Relaxed structures from a DFT study of Mn at the coincidence interface of Mo(110) with N-terminated TiN(111)

They can include metastable forms and reference structures, such as a clean host or a free molecule. Learned potentials proposed many of the starting structures, and made any amorphous part.

A periodic cell (MnMo82N52Ti39, net moment 2.9 μB), relaxed in r2SCAN with the first 40 atoms held:
174
Lattice="7.2762 2.5725 0 -1.819 12.8626 0 -0.2757 -3.5504 21.373" pbc="T T T"
Ti 0.015 -1.74 17.378
Ti 2.944 -1.738 17.407
Ti 1.447 0.794 17.412
Ti 4.363 0.821 17.388
Ti 2.827 3.326 17.446
Ti 5.783 3.336 17.439
Ti 4.052 11.103 17.44
Ti -0.108 3.313 17.484
Ti 4.223 5.902 17.507
Ti -0.28 8.522 17.497
Ti 1.272 5.947 17.57
Ti 2.655 8.497 17.606
Ti 5.615 8.504 17.551
N -0.018 -0.075 18.58
N 2.939 -0.001 18.638
N 1.364 2.379 18.619
N 4.292 2.438 18.578
N 1.493 -2.5 18.743
N 5.896 0.07 18.739
N 2.763 4.922 18.721
N 5.657 4.893 18.734
N -0.099 4.889 18.769
N 4.308 7.502 18.804
N 2.532 10.395 18.79
N 5.403 10.395 18.83
N 1.118 7.726 18.938
Mo 1.327 3.854 20.045
Mo 0.167 -1.526 20.117
Mo 2.932 -1.48 20.129
Mo 4.039 3.883 20.07
Mo 5.771 6.43 20.092
Mo 2.882 6.502 20.074
Mo -0.609 1.146 20.228
Mo 2.06 1.147 20.243
Mo 4.737 1.131 20.185
Mo -0.511 8.806 20.2
Mo 3.935 11.397 20.162
Mo 0.17 6.25 20.304
Mo 4.79 8.903 20.287
Mo 2.164 9.014 20.381
Mo 1.472 3.443 1.007
Mo 4.184 3.446 1.037
Mo 6.003 6.035 0.971
Mo 0.535 6.057 1.007
Mo 3.258 6.056 0.968
Mo 2.373 8.62 1.02
Mo 5.085 8.638 1.015
Mo 2.346 0.888 1.084
Mo 6.908 3.443 1.05
Mo -0.374 8.593 1.101
Mo -1.284 11.186 1.119
Mo 1.45 11.165 1.126
Mo 4.183 11.162 1.112
Mo 3.272 13.774 1.15
Mo 0.516 2.182 3.277
Mo 3.236 2.184 3.295
Mo 5.976 2.181 3.303
Mo -0.355 4.749 3.254
Mo 2.365 4.749 3.263
Mo 5.071 4.752 3.271
Mo 1.479 7.315 3.278
Mo 4.202 7.319 3.261
Mo 0.54 9.885 3.327
Mo 3.283 9.883 3.308
Mo 6.017 9.881 3.297
Mo -0.388 12.464 3.312
Mo 2.347 12.461 3.324
Mo 5.086 12.457 3.333
Mo 2.346 0.884 5.513
Mo 1.452 3.473 5.488
Mo 4.2 3.456 5.514
Mo 6.904 3.465 5.506
Mo 0.554 6.033 5.499
Mo 3.28 6.034 5.504
Mo 6.008 6.037 5.502
Mo -0.364 8.591 5.517
Mo 2.366 8.596 5.508
Mo 5.099 8.601 5.502
Mo -1.318 11.172 5.537
Mo 1.436 11.158 5.519
Mo 4.171 11.163 5.523
Mo 3.235 13.725 5.5
Mo 1.402 -0.44 7.727
Mn 5.958 2.108 7.698
Mo 0.551 2.165 7.726
Mo 3.22 2.163 7.711
Mo -0.296 4.787 7.716
Mo 2.431 4.788 7.72
Mo 5.141 4.786 7.743
Mo 1.507 7.332 7.744
Mo 4.245 7.354 7.724
Mo 2.305 12.438 7.747
Mo -1.239 7.312 7.756
Mo 0.518 9.865 7.764
Mo 3.277 9.866 7.766
Mo 5.052 12.407 7.756
Mo 4.543 0.781 10.039
Mo 5.82 3.338 10.043
Mo 2.671 8.443 10.041
Mo 5.569 8.44 10.044
Mo -0.213 8.459 10.038
Mo 1.301 11.048 10.02
Mo 4.174 11.04 10.028
Mo -1.598 11.094 9.995
Mo 1.573 0.753 10.067
Mo -0.145 3.313 10.065
Mo 2.842 3.313 10.064
Mo 1.217 5.873 10.055
Mo 4.161 5.88 10.066
N 3.039 -0.059 11.289
N 0.05 -0.034 11.282
N 1.368 2.539 11.315
N 4.35 2.541 11.3
N -0.219 5.063 11.35
N 2.719 5.08 11.343
N 5.676 5.086 11.323
N 1.228 7.605 11.347
N -0.212 10.206 11.299
N 2.704 10.178 11.324
N 5.603 10.175 11.332
N 4.164 12.79 11.283
N 4.139 7.619 11.35
Ti 1.519 -0.92 12.517
Ti -0.066 1.675 12.542
Ti 2.888 1.678 12.535
Ti 5.849 1.656 12.512
Ti 2.638 11.927 12.522
Ti 1.312 4.234 12.588
Ti 4.261 4.239 12.573
Ti -0.205 6.773 12.611
Ti 2.723 6.781 12.611
Ti 5.652 6.783 12.606
Ti -1.709 9.343 12.556
Ti 1.221 9.343 12.584
Ti 4.149 9.341 12.603
N 0.063 -1.792 13.726
N 1.451 0.785 13.717
N 4.398 0.785 13.715
N 5.777 3.358 13.731
N 1.177 11.064 13.748
N -0.123 3.362 13.784
N 2.824 3.362 13.758
N 1.269 5.932 13.812
N 4.207 5.933 13.802
N -0.237 8.486 13.792
N 2.686 8.488 13.809
N 5.614 8.494 13.813
N 4.107 11.058 13.77
Ti 0.004 -0.077 14.973
Ti 2.949 -0.087 14.978
Ti 5.877 -0.09 14.994
Ti 1.378 2.48 14.982
Ti 4.334 2.495 14.981
Ti 2.762 5.052 15.032
Ti 5.708 5.053 15.003
Ti -0.288 10.2 15.018
Ti 2.651 10.197 15.046
Ti -0.175 5.053 15.068
Ti 1.237 7.629 15.095
Ti 4.164 7.632 15.09
Ti 5.588 10.204 15.069
N 1.483 -0.924 16.181
N 4.419 -0.925 16.212
N -0.068 1.632 16.208
N 2.879 1.639 16.181
N 5.821 1.646 16.173
N 4.267 4.203 16.238
N -1.742 9.358 16.247
N 1.317 4.205 16.282
N -0.211 6.771 16.338
N 2.72 6.773 16.341
N 5.659 6.77 16.306
N 1.202 9.35 16.299
N 4.123 9.343 16.334

A periodic cell (MnMo82N52Ti39, net moment 3 μB), relaxed in r2SCAN with the first 40 atoms held:
174
Lattice="7.2762 2.5725 0 -1.819 12.8626 0 -0.2757 -3.5504 21.373" pbc="T T T"
Ti 0.015 -1.74 17.378
Ti 2.944 -1.738 17.407
Ti 1.447 0.794 17.412
Ti 4.363 0.821 17.388
Ti 2.827 3.326 17.446
Ti 5.783 3.336 17.439
Ti 4.052 11.103 17.44
Ti -0.108 3.313 17.484
Ti 4.223 5.902 17.507
Ti -0.28 8.522 17.497
Ti 1.272 5.947 17.57
Ti 2.655 8.497 17.606
Ti 5.615 8.504 17.551
N -0.018 -0.075 18.58
N 2.939 -0.001 18.638
N 1.364 2.379 18.619
N 4.292 2.438 18.578
N 1.493 -2.5 18.743
N 5.896 0.07 18.739
N 2.763 4.922 18.721
N 5.657 4.893 18.734
N -0.099 4.889 18.769
N 4.308 7.502 18.804
N 2.532 10.395 18.79
N 5.403 10.395 18.83
N 1.118 7.726 18.938
Mo 1.327 3.854 20.045
Mo 0.167 -1.526 20.117
Mo 2.932 -1.48 20.129
Mo 4.039 3.883 20.07
Mo 5.771 6.43 20.092
Mo 2.882 6.502 20.074
Mo -0.609 1.146 20.228
Mo 2.06 1.147 20.243
Mo 4.737 1.131 20.185
Mo -0.511 8.806 20.2
Mo 3.935 11.397 20.162
Mo 0.17 6.25 20.304
Mo 4.79 8.903 20.287
Mo 2.164 9.014 20.381
Mo 1.464 3.442 1.008
Mo 4.178 3.445 1.037
Mo 5.997 6.037 0.967
Mo 0.531 6.059 1.004
Mo 3.25 6.055 0.972
Mo 2.368 8.619 1.019
Mo 5.078 8.638 1.018
Mo 2.339 0.889 1.082
Mo 6.903 3.441 1.053
Mo -0.383 8.595 1.104
Mo -1.291 11.185 1.117
Mo 1.445 11.168 1.131
Mo 4.175 11.159 1.109
Mo 3.266 13.773 1.148
Mo 0.498 2.183 3.276
Mo 3.225 2.18 3.292
Mo 5.964 2.181 3.305
Mo -0.364 4.744 3.262
Mo 5.059 4.75 3.267
Mo 2.346 4.75 3.257
Mo 1.465 7.313 3.283
Mo 4.189 7.317 3.26
Mo 0.534 9.879 3.322
Mo 3.27 9.881 3.31
Mo 6.006 9.879 3.293
Mo -0.399 12.462 3.311
Mo 2.335 12.46 3.325
Mo 5.067 12.46 3.343
Mo 2.308 0.869 5.495
Mo 5.027 0.886 5.539
Mo 1.458 3.453 5.515
Mo 4.16 3.471 5.494
Mo 6.88 3.461 5.5
Mo 0.534 6.028 5.5
Mo 3.265 6.033 5.506
Mo 5.988 6.038 5.495
Mo -0.385 8.593 5.522
Mo 2.352 8.594 5.51
Mo 5.084 8.601 5.501
Mo -1.312 11.157 5.514
Mo 1.417 11.158 5.522
Mo 4.159 11.158 5.519
Mo 1.369 -0.423 7.728
Mn 3.232 2.117 7.701
Mo 5.948 2.143 7.709
Mo 0.495 2.187 7.732
Mo 5.098 4.748 7.736
Mo -0.319 4.785 7.713
Mo 2.401 4.785 7.73
Mo 1.487 7.337 7.74
Mo 4.225 7.343 7.728
Mo 2.286 12.398 7.741
Mo -1.257 7.311 7.758
Mo 0.499 9.853 7.769
Mo 3.264 9.865 7.765
Mo 5.017 12.429 7.761
Mo 4.592 0.815 10.002
Mo 2.832 3.353 10.039
Mo 2.674 8.443 10.043
Mo 5.574 8.439 10.046
Mo -0.213 8.452 10.038
Mo 4.183 11.04 10.033
Mo -1.594 11.057 10.02
Mo 1.291 11.053 10.022
Mo 1.598 0.767 10.053
Mo -0.124 3.318 10.064
Mo 5.87 3.3 10.073
Mo 1.22 5.874 10.059
Mo 4.189 5.877 10.072
N 3.062 -0.053 11.272
N 0.092 -0.042 11.285
N 1.383 2.54 11.309
N 4.354 2.548 11.29
N -0.215 5.065 11.349
N 2.733 5.077 11.336
N 5.697 5.097 11.33
N 1.232 7.606 11.349
N -0.192 10.192 11.315
N 2.704 10.181 11.322
N 5.606 10.171 11.338
N 4.156 12.79 11.287
N 4.142 7.619 11.354
Ti 1.529 -0.921 12.513
Ti 2.905 1.673 12.521
Ti 5.859 1.662 12.512
Ti 2.645 11.927 12.527
Ti -0.056 1.681 12.556
Ti 1.325 4.227 12.584
Ti 4.269 4.241 12.563
Ti -0.197 6.771 12.613
Ti 2.728 6.779 12.617
Ti 5.656 6.791 12.605
Ti -1.702 9.341 12.558
Ti 1.23 9.34 12.593
Ti 4.151 9.343 12.602
N 0.068 -1.793 13.727
N 1.463 0.786 13.715
N 4.405 0.787 13.713
N 5.783 3.359 13.729
N 1.183 11.064 13.749
N -0.116 3.366 13.783
N 2.833 3.361 13.754
N 1.275 5.929 13.812
N 4.213 5.932 13.803
N -0.233 8.485 13.794
N 2.692 8.485 13.812
N 5.618 8.496 13.817
N 4.114 11.059 13.771
Ti 0.011 -0.077 14.972
Ti 2.953 -0.085 14.978
Ti 5.879 -0.09 14.996
Ti 1.385 2.479 14.981
Ti 4.34 2.496 14.977
Ti 2.766 5.052 15.031
Ti 5.715 5.052 15.003
Ti -0.282 10.201 15.019
Ti 2.655 10.199 15.045
Ti -0.169 5.051 15.069
Ti 1.241 7.629 15.099
Ti 4.167 7.632 15.091
Ti 5.591 10.204 15.069
N 1.486 -0.924 16.182
N 4.42 -0.924 16.213
N -0.064 1.632 16.208
N 2.884 1.64 16.179
N 5.825 1.647 16.172
N 4.27 4.202 16.237
N -1.739 9.359 16.247
N 1.32 4.205 16.282
N -0.209 6.771 16.339
N 2.723 6.772 16.341
N 5.661 6.77 16.306
N 1.205 9.349 16.3
N 4.125 9.343 16.335

A periodic cell (MnMo82N52Ti39, net moment 2.8 μB), relaxed in r2SCAN with the first 40 atoms held:
174
Lattice="7.2762 2.5725 0 -1.819 12.8626 0 -0.2757 -3.5504 21.373" pbc="T T T"
Ti 0.015 -1.74 17.378
Ti 2.944 -1.738 17.407
Ti 1.447 0.794 17.412
Ti 4.363 0.821 17.388
Ti 2.827 3.326 17.446
Ti 5.783 3.336 17.439
Ti 4.052 11.103 17.44
Ti -0.108 3.313 17.484
Ti 4.223 5.902 17.507
Ti -0.28 8.522 17.497
Ti 1.272 5.947 17.57
Ti 2.655 8.497 17.606
Ti 5.615 8.504 17.551
N -0.018 -0.075 18.58
N 2.939 -0.001 18.638
N 1.364 2.379 18.619
N 4.292 2.438 18.578
N 1.493 -2.5 18.743
N 5.896 0.07 18.739
N 2.763 4.922 18.721
N 5.657 4.893 18.734
N -0.099 4.889 18.769
N 4.308 7.502 18.804
N 2.532 10.395 18.79
N 5.403 10.395 18.83
N 1.118 7.726 18.938
Mo 1.327 3.854 20.045
Mo 0.167 -1.526 20.117
Mo 2.932 -1.48 20.129
Mo 4.039 3.883 20.07
Mo 5.771 6.43 20.092
Mo 2.882 6.502 20.074
Mo -0.609 1.146 20.228
Mo 2.06 1.147 20.243
Mo 4.737 1.131 20.185
Mo -0.511 8.806 20.2
Mo 3.935 11.397 20.162
Mo 0.17 6.25 20.304
Mo 4.79 8.903 20.287
Mo 2.164 9.014 20.381
Mo 1.472 3.441 1.01
Mo 4.185 3.447 1.036
Mo 6.908 3.444 1.048
Mo 6.003 6.037 0.967
Mo 0.535 6.059 1.004
Mo 3.256 6.056 0.971
Mo 2.373 8.621 1.017
Mo 5.082 8.64 1.016
Mo 2.345 0.889 1.082
Mo -0.374 8.596 1.104
Mo -1.283 11.188 1.122
Mo 1.45 11.167 1.127
Mo 4.181 11.162 1.109
Mo 3.272 13.774 1.151
Mo 0.512 2.183 3.279
Mo 3.24 2.182 3.293
Mo 5.975 2.185 3.305
Mo 5.076 4.749 3.276
Mo -0.356 4.751 3.254
Mo 2.36 4.754 3.253
Mo 1.477 7.317 3.282
Mo 4.202 7.322 3.257
Mo 0.547 9.881 3.32
Mo 3.277 9.887 3.314
Mo 6.016 9.883 3.296
Mo -0.39 12.463 3.31
Mo 2.347 12.464 3.327
Mo 5.084 12.456 3.334
Mo 2.349 0.887 5.507
Mo 6.92 3.449 5.53
Mo 1.452 3.47 5.489
Mo 4.176 3.475 5.484
Mo 0.551 6.035 5.498
Mo 3.28 6.038 5.503
Mo 6.003 6.038 5.499
Mo -0.367 8.598 5.525
Mo 2.37 8.596 5.505
Mo 5.098 8.603 5.5
Mo -1.31 11.154 5.505
Mo 1.416 11.171 5.54
Mo 4.171 11.163 5.523
Mo 3.252 13.739 5.519
Mn 1.385 -0.458 7.715
Mo 3.221 2.129 7.695
Mo 5.908 2.147 7.713
Mo 0.547 2.203 7.743
Mo -0.299 4.796 7.712
Mo 2.43 4.79 7.718
Mo 5.137 4.778 7.738
Mo 1.51 7.333 7.74
Mo 4.246 7.35 7.728
Mo 2.304 12.415 7.75
Mo -1.241 7.315 7.759
Mo 0.534 9.845 7.765
Mo 3.283 9.877 7.763
Mo 5.05 12.449 7.764
Mo 4.56 0.78 10.04
Mo 2.673 8.446 10.04
Mo 5.569 8.438 10.043
Mo -0.22 8.459 10.035
Mo 4.184 11.029 10.028
Mo -1.631 11.07 10.029
Mo 1.29 11.067 10.006
Mo 1.566 0.761 10.051
Mo -0.154 3.309 10.063
Mo 2.837 3.31 10.053
Mo 5.854 3.316 10.074
Mo 1.215 5.874 10.053
Mo 4.16 5.881 10.063
N 3.035 -0.054 11.281
N 0.068 -0.042 11.294
N 1.367 2.531 11.305
N 4.347 2.542 11.294
N -0.219 5.063 11.349
N 2.72 5.077 11.34
N 5.67 5.101 11.331
N 1.228 7.606 11.343
N -0.202 10.199 11.305
N 2.692 10.188 11.313
N 5.605 10.171 11.335
N 4.156 12.78 11.302
N 4.138 7.618 11.351
Ti 1.521 -0.926 12.516
Ti 2.888 1.673 12.517
Ti 5.846 1.662 12.517
Ti 2.635 11.927 12.534
Ti -0.065 1.679 12.553
Ti 1.315 4.227 12.586
Ti 4.259 4.243 12.573
Ti -0.203 6.771 12.614
Ti 2.721 6.783 12.611
Ti 5.65 6.789 12.605
Ti -1.708 9.343 12.551
Ti 1.223 9.341 12.585
Ti 4.145 9.344 12.6
N 0.063 -1.794 13.728
N 1.453 0.785 13.716
N 4.397 0.787 13.715
N 5.776 3.359 13.732
N 1.177 11.064 13.748
N -0.123 3.364 13.783
N 2.824 3.36 13.757
N 1.27 5.93 13.81
N 4.206 5.933 13.803
N -0.239 8.485 13.792
N 2.687 8.487 13.81
N 5.613 8.497 13.814
N 4.108 11.058 13.771
Ti 0.004 -0.076 14.975
Ti 2.948 -0.085 14.979
Ti 5.878 -0.093 14.997
Ti 1.379 2.481 14.982
Ti 4.334 2.494 14.98
Ti 2.761 5.054 15.032
Ti 5.708 5.053 15.004
Ti -0.284 10.2 15.018
Ti 2.65 10.197 15.046
Ti -0.174 5.051 15.067
Ti 1.238 7.629 15.097
Ti 4.163 7.632 15.088
Ti 5.588 10.202 15.071
N 1.483 -0.924 16.182
N 4.418 -0.925 16.213
N -0.067 1.632 16.208
N 2.879 1.639 16.18
N 5.821 1.646 16.173
N 4.266 4.203 16.238
N -1.74 9.358 16.247
N 1.317 4.205 16.282
N -0.211 6.771 16.338
N 2.721 6.772 16.341
N 5.659 6.771 16.306
N 1.202 9.348 16.3
N 4.123 9.343 16.334

A periodic cell (MnMo82N52Ti39, net moment 3.2 μB), relaxed in r2SCAN with the first 40 atoms held:
174
Lattice="7.2762 2.5725 0 -1.819 12.8626 0 -0.2757 -3.5504 21.373" pbc="T T T"
Ti 0.015 -1.74 17.378
Ti 2.944 -1.738 17.407
Ti 1.447 0.794 17.412
Ti 4.363 0.821 17.388
Ti 2.827 3.326 17.446
Ti 5.783 3.336 17.439
Ti 4.052 11.103 17.44
Ti -0.108 3.313 17.484
Ti 4.223 5.902 17.507
Ti -0.28 8.522 17.497
Ti 1.272 5.947 17.57
Ti 2.655 8.497 17.606
Ti 5.615 8.504 17.551
N -0.018 -0.075 18.58
N 2.939 -0.001 18.638
N 1.364 2.379 18.619
N 4.292 2.438 18.578
N 1.493 -2.5 18.743
N 5.896 0.07 18.739
N 2.763 4.922 18.721
N 5.657 4.893 18.734
N -0.099 4.889 18.769
N 4.308 7.502 18.804
N 2.532 10.395 18.79
N 5.403 10.395 18.83
N 1.118 7.726 18.938
Mo 1.327 3.854 20.045
Mo 0.167 -1.526 20.117
Mo 2.932 -1.48 20.129
Mo 4.039 3.883 20.07
Mo 5.771 6.43 20.092
Mo 2.882 6.502 20.074
Mo -0.609 1.146 20.228
Mo 2.06 1.147 20.243
Mo 4.737 1.131 20.185
Mo -0.511 8.806 20.2
Mo 3.935 11.397 20.162
Mo 0.17 6.25 20.304
Mo 4.79 8.903 20.287
Mo 2.164 9.014 20.381
Mo 1.464 3.441 1.008
Mo 4.177 3.446 1.036
Mo 6.9 3.443 1.048
Mo 5.995 6.036 0.97
Mo 0.528 6.058 1.006
Mo 3.248 6.056 0.97
Mo 2.367 8.619 1.021
Mo 5.077 8.64 1.015
Mo 2.337 0.889 1.08
Mo -0.382 8.594 1.103
Mo -1.291 11.187 1.12
Mo 1.444 11.167 1.128
Mo 4.175 11.16 1.111
Mo 3.264 13.774 1.149
Mo 0.502 2.182 3.278
Mo 3.224 2.182 3.297
Mo 5.959 2.181 3.306
Mo -0.369 4.75 3.253
Mo 2.347 4.752 3.257
Mo 5.056 4.752 3.268
Mo 1.465 7.314 3.283
Mo 4.188 7.317 3.263
Mo 0.533 9.878 3.322
Mo 3.27 9.881 3.309
Mo 6.004 9.878 3.298
Mo -0.404 12.461 3.309
Mo 2.33 12.461 3.328
Mo 5.07 12.455 3.337
Mo 2.33 0.891 5.514
Mo 1.426 3.469 5.492
Mo 4.15 3.466 5.504
Mo 6.878 3.459 5.497
Mo 0.538 6.024 5.506
Mo 3.259 6.027 5.506
Mo 5.982 6.034 5.499
Mo -0.386 8.591 5.525
Mo 2.349 8.595 5.51
Mo 5.079 8.597 5.502
Mo -1.313 11.159 5.512
Mo 1.416 11.16 5.519
Mo 4.153 11.163 5.526
Mo 3.23 13.735 5.52
Mo 1.355 -0.45 7.728
Mo 5.912 2.133 7.71
Mo 0.515 2.162 7.71
Mo 3.214 2.158 7.731
Mo -0.321 4.787 7.724
Mo 5.109 4.787 7.74
Mo 1.49 7.329 7.744
Mo 4.219 7.351 7.729
Mo 2.394 4.759 7.76
Mo -1.258 7.309 7.758
Mo 0.497 9.853 7.771
Mo 3.259 9.868 7.762
Mo 2.266 12.421 7.757
Mo 5.014 12.42 7.772
Mo 1.579 0.726 10.045
Mo -0.204 8.446 10.043
Mo 2.681 8.449 10.048
Mo 5.575 8.435 10.047
Mo 1.302 11.045 10.014
Mo 4.186 11.024 10.026
Mo -1.576 11.087 10.03
Mo 4.585 0.772 10.062
Mo -0.095 3.295 10.056
Mo 5.814 3.286 10.071
Mn 2.855 3.384 10.126
Mo 1.224 5.885 10.062
Mo 4.194 5.883 10.077
N 3.046 -0.063 11.284
N 0.057 -0.033 11.284
N 1.406 2.533 11.297
N 4.334 2.546 11.311
N -0.21 5.062 11.346
N 5.708 5.099 11.314
N -0.191 10.191 11.315
N 2.707 10.182 11.33
N 5.609 10.169 11.34
N 4.173 12.768 11.297
N 2.741 5.093 11.362
N 1.239 7.611 11.357
N 4.148 7.622 11.355
Ti 1.529 -0.921 12.516
Ti 5.861 1.649 12.494
Ti -0.056 1.673 12.53
Ti 2.906 1.693 12.517
Ti 2.642 11.924 12.539
Ti 1.334 4.22 12.562
Ti 4.276 4.236 12.562
Ti -0.194 6.766 12.617
Ti 2.731 6.782 12.606
Ti 5.664 6.791 12.609
Ti -1.702 9.339 12.561
Ti 1.231 9.341 12.595
Ti 4.156 9.341 12.609
N 0.076 -1.796 13.733
N 1.458 0.785 13.712
N 4.407 0.785 13.716
N 5.781 3.355 13.735
N -0.112 3.358 13.777
N 2.833 3.362 13.758
N 1.279 5.929 13.811
N 4.215 5.932 13.8
N -0.232 8.484 13.796
N 2.694 8.491 13.819
N 5.623 8.495 13.818
N 1.182 11.064 13.754
N 4.114 11.057 13.776
Ti 0.005 -0.077 14.969
Ti 2.951 -0.082 14.977
Ti 5.884 -0.089 14.995
Ti 1.382 2.478 14.984
Ti 4.339 2.491 14.983
Ti 2.768 5.051 15.03
Ti 5.714 5.052 15.004
Ti -0.278 10.199 15.026
Ti -0.167 5.048 15.065
Ti 1.244 7.631 15.101
Ti 4.172 7.63 15.089
Ti 2.657 10.198 15.053
Ti 5.595 10.2 15.072
N 1.484 -0.924 16.182
N 4.421 -0.922 16.215
N -0.064 1.631 16.206
N 2.881 1.64 16.18
N 5.824 1.646 16.174
N 4.27 4.202 16.236
N -1.738 9.357 16.249
N 1.321 4.204 16.282
N -0.206 6.769 16.339
N 2.725 6.771 16.341
N 5.663 6.769 16.307
N 1.207 9.349 16.302
N 4.126 9.343 16.337

A periodic cell (MnMo82N52Ti39, net moment 3.3 μB), relaxed in r2SCAN with the first 40 atoms held:
174
Lattice="7.2762 2.5725 0 -1.819 12.8626 0 -0.2757 -3.5504 21.373" pbc="T T T"
Ti 0.015 -1.74 17.378
Ti 2.944 -1.738 17.407
Ti 1.447 0.794 17.412
Ti 4.363 0.821 17.388
Ti 2.827 3.326 17.446
Ti 5.783 3.336 17.439
Ti 4.052 11.103 17.44
Ti -0.108 3.313 17.484
Ti 4.223 5.902 17.507
Ti -0.28 8.522 17.497
Ti 1.272 5.947 17.57
Ti 2.655 8.497 17.606
Ti 5.615 8.504 17.551
N -0.018 -0.075 18.58
N 2.939 -0.001 18.638
N 1.364 2.379 18.619
N 4.292 2.438 18.578
N 1.493 -2.5 18.743
N 5.896 0.07 18.739
N 2.763 4.922 18.721
N 5.657 4.893 18.734
N -0.099 4.889 18.769
N 4.308 7.502 18.804
N 2.532 10.395 18.79
N 5.403 10.395 18.83
N 1.118 7.726 18.938
Mo 1.327 3.854 20.045
Mo 0.167 -1.526 20.117
Mo 2.932 -1.48 20.129
Mo 4.039 3.883 20.07
Mo 5.771 6.43 20.092
Mo 2.882 6.502 20.074
Mo -0.609 1.146 20.228
Mo 2.06 1.147 20.243
Mo 4.737 1.131 20.185
Mo -0.511 8.806 20.2
Mo 3.935 11.397 20.162
Mo 0.17 6.25 20.304
Mo 4.79 8.903 20.287
Mo 2.164 9.014 20.381
Mo 1.464 3.441 1.009
Mo 4.178 3.445 1.037
Mo 6.901 3.444 1.049
Mo 5.996 6.037 0.969
Mo 0.529 6.059 1.004
Mo 3.249 6.056 0.97
Mo 2.367 8.621 1.02
Mo 5.078 8.639 1.017
Mo 2.337 0.889 1.079
Mo -0.381 8.595 1.103
Mo -1.291 11.187 1.121
Mo 1.444 11.168 1.129
Mo 4.175 11.161 1.11
Mo 3.265 13.774 1.148
Mo 0.5 2.182 3.278
Mo 3.228 2.181 3.297
Mo 5.964 2.182 3.307
Mo -0.366 4.748 3.258
Mo 2.347 4.755 3.254
Mo 5.06 4.752 3.27
Mo 1.466 7.314 3.283
Mo 4.189 7.319 3.262
Mo 0.533 9.879 3.322
Mo 3.27 9.881 3.308
Mo 6.005 9.88 3.296
Mo -0.404 12.464 3.312
Mo 2.331 12.46 3.324
Mo 5.069 12.458 3.338
Mo 2.324 0.879 5.506
Mo 1.43 3.465 5.495
Mo 4.152 3.471 5.487
Mo 6.878 3.458 5.515
Mo 0.535 6.028 5.501
Mo 3.267 6.03 5.507
Mo 5.987 6.033 5.502
Mo -0.384 8.596 5.525
Mo 2.351 8.594 5.511
Mo 5.082 8.602 5.502
Mo -1.313 11.158 5.52
Mo 1.42 11.161 5.519
Mo 4.154 11.162 5.522
Mo 3.238 13.746 5.523
Mo 1.356 -0.45 7.732
Mo 3.215 2.142 7.703
Mo 5.919 2.14 7.718
Mo 0.526 2.189 7.748
Mo -0.321 4.794 7.718
Mo 2.408 4.787 7.731
Mo 1.492 7.332 7.744
Mo 4.229 7.348 7.728
Mo 2.271 12.41 7.75
Mo 5.101 4.756 7.761
Mo -1.258 7.314 7.755
Mo 0.501 9.853 7.775
Mo 3.263 9.868 7.767
Mo 5.016 12.428 7.773
Mo 4.558 0.75 10.023
Mo 2.682 8.438 10.048
Mo -0.21 8.451 10.039
Mo 4.179 11.03 10.025
Mo -1.595 11.065 10.048
Mo 1.315 11.068 10.028
Mo 1.545 0.728 10.075
Mo -0.124 3.322 10.071
Mo 2.884 3.292 10.059
Mn 5.855 3.4 10.09
Mo 1.224 5.869 10.058
Mo 4.167 5.891 10.069
Mo 5.579 8.447 10.052
N 3.033 -0.053 11.284
N 0.034 -0.03 11.296
N 1.391 2.544 11.299
N 4.387 2.531 11.284
N 2.728 5.079 11.34
N 5.696 5.102 11.345
N -0.194 10.184 11.315
N 2.707 10.177 11.33
N 5.605 10.177 11.341
N 4.16 12.779 11.298
N -0.21 5.071 11.355
N 1.234 7.604 11.35
N 4.149 7.623 11.36
Ti 1.532 -0.932 12.493
Ti -0.049 1.669 12.539
Ti 2.893 1.671 12.511
Ti 5.862 1.678 12.5
Ti 4.279 4.224 12.542
Ti 2.643 11.927 12.533
Ti 1.325 4.235 12.592
Ti -0.196 6.773 12.619
Ti 2.731 6.778 12.614
Ti 5.659 6.786 12.596
Ti -1.705 9.34 12.569
Ti 1.226 9.341 12.591
Ti 4.154 9.342 12.61
N 0.07 -1.793 13.728
N 1.454 0.778 13.722
N 4.4 0.786 13.711
N 5.783 3.36 13.733
N -0.117 3.362 13.779
N 2.832 3.356 13.75
N 1.278 5.931 13.814
N 4.215 5.931 13.799
N -0.234 8.485 13.798
N 2.691 8.486 13.813
N 5.62 8.5 13.822
N 1.189 11.061 13.756
N 4.111 11.06 13.777
Ti 0.007 -0.081 14.977
Ti 2.945 -0.086 14.975
Ti 5.878 -0.086 14.995
Ti 1.383 2.479 14.982
Ti 4.335 2.492 14.981
Ti 2.769 5.048 15.028
Ti 5.714 5.053 15.004
Ti -0.28 10.202 15.018
Ti -0.168 5.049 15.067
Ti 1.243 7.625 15.097
Ti 4.169 7.637 15.095
Ti 2.66 10.196 15.054
Ti 5.592 10.206 15.076
N 1.484 -0.924 16.183
N 4.418 -0.924 16.213
N -0.064 1.632 16.207
N 2.881 1.639 16.179
N 5.822 1.647 16.174
N 4.27 4.202 16.237
N -1.74 9.361 16.25
N 1.321 4.205 16.282
N -0.208 6.771 16.34
N 2.725 6.77 16.341
N 5.663 6.769 16.306
N 1.205 9.348 16.301
N 4.127 9.344 16.338
